Calculated properties

crystal; symmetry; system; functional; remark; result
Nb3Co2Ga3; P-62m; -; DFT-r2SCAN; -; "ρ 8.315 g/cm3; average nearest-neighbor distance 2.591 angstrom; a 6.795 angstrom; c 3.025 angstrom; mean distance between the gallium site and the 12 closest atoms 2.834 angstrom"
cobalt indium oxide (CoInO4); P21/c; -; DFT-HSE06; doubtful; calculated band gap 0.8 eV
HP3-SiS2; -; -; GW (G₀W₀@r2SCAN); -; calculated band gap 4.7 eV
Pb5S2Se3; I4/mmm; -; DFT-HSE06; -; calculated min. direct gap 0.778 eV
monoclinic Ag2CO3; -; -; DFT-PBEsol; without LO-TO splitting; highest Γ-point phonon frequency 1500 cm⁻¹
W4S2TeSe5; Cm; -; rVV10; doubtful: it relaxed to a cell whose proportions differ from the given one's by over 8%; volume 21 Å^3/atom
CsClF6; R-3m; uniaxially strained by -1% along [11-20]; DFT-PBEsol; doubtful: two programs disagree under PBEsol; volume 18 Å^3/atom
Al2Ga2Te5Se; Cm; -; MACE-MPA-0+D3(BJ) (machine-learned potential); -; formation energy per atom -0.4 eV atom⁻¹